DFT results

According to PBEsol, the band of the Si-O stretch of O bonded to Hf and Si (one mode per cell) at the reacting site after the step O-H* + HfCp(NMe2)3 → O-Hf(NMe2)3* + CpH on Q³ α-cristobalite SiO₂(101) surface (4.9 SiOH nm⁻²) (slab model with a cell area of 1.6 nm²) (remark: not checked against measurements; the product may have lower forms) has an infrared intensity (per cell, field normal to the surface) of 180 km/mol.